Simulation summary

At the PBEsol + SOC + Landauer transport level, the Ru-doped Σ5 (310)[001] symmetric tilt grain boundary in bcc W (substituting for W, 3.15 solute atoms per nm²) (remark: the same calculation in r2SCAN missed its lab check on pure metals' clean boundaries; may not be converged) shows a Δγ_GB (specific resistance change from the clean GB) of 0.030 fΩ m², a RA product of 1.27 fΩ m², a mean reflection coefficient for electrons of 50.5 % and a G/A (Landauer) of 0.3990 ×10¹⁵ S/m².